Computed values

monoclinic Sr₆Cu(CN₂)₂N₃ in P2₁/c, electrons as charge carriers | r2SCAN + spin-orbit coupling | absolute Seebeck coefficient S(T = 300 K) at doping level N = 1e+18 cm⁻³ -532 uV/K | absolute Seebeck coefficient S(T = 300 K) at doping level N = 1e+19 cm⁻³ -338 uV/K | absolute Seebeck coefficient S(T = 300 K) at doping level N = 1e+20 cm⁻³ -167 uV/K | absolute Seebeck coefficient S(T = 300 K) at doping level N = 1e+21 cm⁻³ -49 uV/K
hexagonal NiPdSi in P6̄2m | r²SCAN | intrinsic resistivity at 300 K 18.0 μΩ-cm
beta-zirconium(IV) molybdate | r²SCAN | maximum phonon wavenumber 1030 cm^-1 | average phonon wavenumber 404 cm^-1 | Debye characteristic temperature from the first moment of the phonon spectrum 774 K | largest phonon band gap 52 cm^-1 | zero-point energy 75.1 meV atom⁻¹ | constant-volume specific heat capacity at 298 K 0.483 J g⁻¹ K⁻¹
tetragonal Cu₂InGaTe₄ in I4̄2m | r2SCAN + spin-orbit coupling (remark: The undoped crystal's own electrons and holes change the coefficient by 10 μV/K or more up to 10¹⁸ per cm³ at 300 K, up to 10¹⁹ at 600 K and up to 10²⁰ at 900 K, and the second set's often at heavier doping and lower temperature too. Those values, of which some even have their sign reversed, hang on the gap, and on giving electrons and holes the same relaxation time. r2SCAN usually makes a gap too narrow. HSE06 gives these bands a gap of 0.62 eV) | intrinsic S at room temperature (DOS scattering model) -246 uV/K | intrinsic S at T = 600 K (DOS scattering model) -171 uV/K | intrinsic S at T = 900 K (DOS scattering model) -140 uV/K